r2SCAN predicts that the (001) surface of Sc2Os (Pnma) has a surface energy of 1.45 J/m².
r2SCAN predicts that SnSO4 (Cmcm, No. 63) has a net spin moment of 0.00 μB/atom.